Calculated properties

1. HfO2(-111) (monoclinic, hydroxylated, 2.3 terminal OH nm⁻² + 2.3 bridging OH nm⁻²), surface O atom (bonded to 3 Hf, and to Hf of the adsorbate; 1.1 Å below the adsorbate-free surface's top heavy atom) beside the adsorbed product of the step O-HfBr3* + H2O → O-HfBr2(OH)* + HBr (earlier: HfBr4 binds at O-H and loses Br as HBr), adsorption density 0.76 nm⁻²: HSE06 ΔSCF on r²SCAN+rVV10 geometries (remark: its lab check passed, but had no case like this; the product may have lower forms) BE(O 1s) relative to E_vac of the surface prior to adsorption (single-line experimental calibration) 535.53 eV, oxygen 1s core-electron binding energy shift (ΔCEBE) from the same level in the substrate 0.34 eV
2. rutile TiO2 with 5 Ge for Ti in 8 formula units, one quasi-random cell, stress-free, space group Immm, the ideal rutile cell's axes a ≤ b, single domain at 0 K and fixed strain: r²SCAN+rVV10 with PBEsol's Born charges and ε∞ (remark: this method missed its lab check; undoped rutile TiO2 comes out much too soft) ΔD/(ε_0 ΔE) along b between E = ±1 MV/cm 37.4, ΔP_b from 0 to 1 MV/cm (E ∥ b) 3.22 μC/cm2, charged energy density for a b-axis field of 1 MV/cm 1.61 J/cm³
3. wurtzite-type ZnO with calcium substituted on 8.33% of the cation sites, zero external stress, random alloy modelled by one Zn44Ca4O48 SQS, no domain walls: DFT (LDA) (remark: not checked against measurements) e33 piezoelectric coefficient 1.47 C/m², e31 piezoelectric coefficient -0.67 C/m², e15 piezoelectric coefficient -0.50 C/m², piezoelectric stress constant e31,f of a clamped thin film -1.56 C/m²
4. alpha-NbO2 [I41/a], interstitial Pd: DD-RSH-CAM (remark: this charge state isn't settled) r_min(Pd–O), charge state q = +4 1.96 Å, r_min(Pd–O), charge state q = 0 2.00 Å
5. (111) face of silicon with Cl at a coverage of 5.2 nm⁻² substituting for H in an original termination of one H per outermost atom, recoil ejection of Cl from the surface, topmost Cl, bonded to 1 surface Si atom, initial velocity along the outward normal, 1.15 nm² supercell, T = 0 K: RPBE on r²SCAN geometries (remark: the same calculation in r2SCAN missed its lab check on differences between elements' cohesive energies) unrelaxed removal energy of neutral Cl (all atoms fixed) 3.78 eV
6. gaseous ZnEt2(OMe2), name: (dimethyl ether)diethylzinc: r²SCAN-D4//ωB97X-D3(BJ) (remark: not checked against measurements) IP_vert 7.71 eV, adiabatic IP 7.04 eV
7. the reaction CH3CH2CH* → CH3CH2C* + H* on Al/Sc-terminated Al3Sc(111): r²SCAN+rVV10//rev-vdW-DF2 (remark: the same calculation in rev-vdW-DF2 missed its lab check) E_a from the adsorbed reactant 1.43 eV
8. bare copper(111), reaction [C4H9S]* + RuCp2 → C5H5* + [C4H9S]Ru(C5H5) (RuCp2 = bis(cyclopentadienyl)ruthenium) at a full inhibitor layer of butanethiol (bound by BuSH → C4H9S* + ½ H2; 6.1 per nm²), less one molecule per cell,, in-plane cell area 1.48 nm²: optB88-vdW//r²SCAN+rVV10 (remark: not checked against measurements) ΔE, separated reactants → separated products 2.89 eV